When TaPd2 [Immm] is calculated with r2SCAN meta-GGA, the softest optical mode frequency at q = 0 (negative if unstable) is 119.6 cm-1, the total EPC strength λ is 0.528 and the 300 K electron mean free path is 8.017 nm.
We ran r2SCAN meta-GGA on La2Pd2O5 [P4_2/m] ([001]–[110] shear strain: +4.5%) and found that its energy relative to the unstrained structure is 4.331 meV per atom and its shear stress τ is 2.179 GPa.
We ran DFT-LDA on Cs3KRb2Au3F3 [Cm] (remark: doubtful: it includes the strain energy of another functional's geometry) and found that its enthalpy of formation is -1.43 eV per atom.
We ran DFT (PBEsol) on TiPtCu [P-6m2] and found that its ΘD (elastic) is 251.5 K.
We ran HSE06 hybrid DFT on FrAg4Br5 [Immm] and found that its enthalpy of formation is -0.72 eV per atom.
When Rb2HgGeSe4 [I-42m] (biaxially strained by -1.5% in the (100) plane, cell otherwise fixed) is calculated with r2SCAN meta-GGA (remark: without LO-TO splitting), the highest optical phonon frequency at Γ is 270 cm-1.
When Rb2ZnI3Cl [Immm] is calculated with r2SCAN meta-GGA, the enthalpy of formation is -1.47 eV per atom.
We ran r2SCAN meta-GGA on zincblende ZnS [F-43m] (+3% [110] uniaxial strain) and found that its calculated E_gap is 2.58 eV. When unstrained ZnS (β, F-43m) is measured, the band gap is 3.6 eV (0 K).
We ran r2SCAN meta-GGA on Cu2HgIn2Se3S2 [Cm] (remark: without LO-TO splitting) and found that its highest optical phonon frequency at Γ is 319 cm-1.
When Sn3Ge3SeSTe4 [Cm] is calculated with r2SCAN meta-GGA, the directional harmonic mean hole mass ⟨1/mh*⟩⁻¹ is 0.176 mₑ, the VRH shear modulus G is 19.21 GPa, the polycrystalline Young's modulus (Hill) is 47.32 GPa, the ν_VRH is 0.232, the longitudinal sound velocity vl (polycrystalline) is 3.098 km/s and the polycrystalline transverse sound velocity is 1.831 km/s.
We ran BEEF-vdW on AlB2-type HfB2 [P6/mmm] and found that its enthalpy of formation is -1.02 eV per atom. Experiment gives it a formation enthalpy of -334.7 kJ/mol (hexagonal, 298 K).
When LiZn2GaS4 [I-42m] (P = 10 GPa) is calculated with r2SCAN meta-GGA, the volume per atom is 17.4 Å3/atom.
When ScRuGa [Imma] is calculated with HSE06 hybrid DFT, the calculated E_gap is 0.00 eV.
We ran PBEsol+D3(BJ) on Cd6S4TeSe [Cm] and found that its conduction-band effective mass is 0.09 mₑ.
We ran r2SCAN meta-GGA on AlP [P4_2/mnm] (remark: without LO-TO splitting) and found that its highest optical phonon frequency at Γ is 468 cm-1.
We ran r2SCAN meta-GGA on Lu2SbTe [R3m] and found that its calculated E_gap is 0.00 eV.
When CuAlSTe [Cc] ((001) in-plane biaxial strain of +2%) is calculated with GW (G0W0@r2SCAN), the calculated E_gap is 2.12 eV.
When stannite Cu2HgGeS4 ((110) in-plane biaxial strain of +0.5%) is calculated with HSE06 hybrid DFT, the calculated E_gap is 1.18 eV. Measurements on unstrained Cu2HgGeS4 (high-temperature orthorhombic, Pmn21) find a band gap of 1.6 eV.
We ran TM on Y2Zn [I4/mcm] and found that its density of electronic states g(E) within roughly 0.2 eV on either side of the Fermi level is 1.730 states/eV per atom.
When BaRu2Sb2 [I4/mmm] is calculated with revTPSS, the density of electronic states g(E) within roughly 0.2 eV on either side of the Fermi level is 0.397 states/eV per atom.
We ran TASK on trirutile ZnTa2O6 and found that its directional harmonic mean hole mass ⟨1/mh*⟩⁻¹ is 2.095 mₑ.
When NiAs-type NbS ((10-10) in-plane biaxial strain of -3%) is calculated with HSE06 hybrid DFT (remark: without LO-TO splitting), the highest optical phonon frequency at Γ is 421 cm-1.
We ran r2SCAN+D3(BJ) on 1T-TiS2 [P-3m1] (+1% [11-20] uniaxial strain) and found that its energy relative to the unstrained structure is 0.857 meV per atom and its longitudinal stress in uniaxial tension (+) or compression (−) is 1.458 GPa.
We ran DFT (PBEsol) on MgCd2HgS4 [I-42m] ((001) in-plane biaxial strain of +0.5%) and found that its calculated minimum direct band gap is 1.096 eV.
We ran HSE06 hybrid DFT on BaPdZn2 [R-3m] and found that its ΘD (elastic) is 174.0 K.
When Sn2S2SeTe [P3m1] (-0.5% [1-100] uniaxial strain) is calculated with r2SCAN+rVV10, the density of electronic states g(E) within roughly 0.2 eV on either side of the Fermi level is 0.189 states/eV per atom.
We ran HSE06 hybrid DFT on Mo2Co3Pt [P-6m2] and found that its calculated E_gap is 0.00 eV.
When Ti4AsInN2 [P-6m2] is calculated with HSE06 hybrid DFT, the density of electronic states g(E) within roughly 0.2 eV on either side of the Fermi level is 0.357 states/eV per atom.
We ran DFT (PBEsol) on HfSiC2 [R3m] (remark: doubtful: the cell is unstable against strain in DFT) and found that its stiffness matrix element C11 is 295.5 GPa, its stiffness matrix element C12 is 98.86 GPa, its stiffness matrix element C13 is 101.4 GPa, its stiffness matrix element C33 is 376.6 GPa and its stiffness matrix element C44 is -12.22 GPa.
We ran PET-OMat-S (machine-learned potential) on Ta5ZrCN2 [P3m1] (remark: without LO-TO splitting) and found that its highest optical phonon frequency at Γ is 617 cm-1.
We ran PET-MAD-S 1.6+D3(BJ) (machine-learned potential) on CsAgSeF6 [P312] and found that its softest optical mode frequency at q = 0 (negative if unstable) is -82.90 cm-1.
We ran HSE06 hybrid DFT on Pt5Au [P4/mmm] ((001) in-plane biaxial strain of -2.4%) and found that its density of electronic states g(E) within roughly 0.2 eV on either side of the Fermi level is 0.985 states/eV per atom and its average in-plane stress (σxx + σyy)/2 (tensile > 0) is -4.273 GPa.